Within HSEsol, the Au4Si(110) surface (space group I-42m) (film thickness 8.0 Å) (remark: doubtful) is found to have a workfunction of 4.48 eV.

Within DFT-LDA, the (11-20) surface of CdGaAsS (space group R3m) (8.1 Å film) is found to have a computed minimum direct energy gap of 1.480 eV.

Hf2Zr2GaSi (space group C2) was studied in WC, where its density of states within about 0.4 eV of the Fermi energy equals 0.839 states/eV per atom.

A neutral Al antisite on the Ca site in CaScPt2Al (space group I-4m2) (25-atom supercell, elemental reference states) was studied in MACE-MPA-0 (machine-learned potential), where its E_form equals 1.63 eV.

Within DFT (PBEsol), K4NaLiP2 (space group C2/m) is found to have a mean atomic volume of 28.4 Å^3/atom.

Within r2SCAN+rVV10, a Mn substitutional on Mg in Mg3Pd2Ag3 (space group P-62m) (1-in-9 replacement) is found to have a density of states within about 0.4 eV of the Fermi energy of 0.321 states/eV per atom, a spin polarization near the Fermi level of -3.44 %, a net spin magnetisation per cell of 4.495 μ_B and a maximum local spin moment of 4.321 μ_B.

Within AM05, a Zn substitutional on Si in Ta2Si (space group I4/mcm) (1-in-8 replacement) is found to have a density of states within about 0.4 eV of the Fermi energy of 0.586 states/eV per atom.

Within MACE-MPA-0 (machine-learned potential), Ag6InAl (space group R-3) is found to have a frequency of the lowest Γ-point optical mode (negative values denote imaginary frequencies) of -41.52 cm-1.

CoTi2Se4 (space group C2/m) was studied in DFT (PBEsol), where its E_f equals -0.98 eV/atom.

Within r2SCAN meta-GGA, V5RuFe4 (space group P4/mmm) (remark: doubtful) is found to have a density of states within about 0.2 eV of the Fermi energy of 0.969 states/eV per atom, a spin polarization near the Fermi level of 10.45 %, a polycrystalline shear modulus in the Voigt-Reuss-Hill approximation of 98.02 GPa, a Young's modulus (Voigt–Reuss–Hill average) of 235.5 GPa, a C11 of 267.7 GPa and a C12 of 67.54 GPa.

the BaGaSbF(100) surface (space group P4/nmm) (film thickness 9.6 Å) was studied in HSE06 hybrid DFT, where its ionization potential (IP) equals 3.59 eV.

A neutral Mo antisite on the Ru site (next to 3 Mo, 8 Ru and 1 W) in WMoRu6 (space group P-3m1) (simulation box of 48 atoms) was studied in r2SCAN meta-GGA, where its density of states within about 0.4 eV of the Fermi energy equals 0.944 states/eV per atom.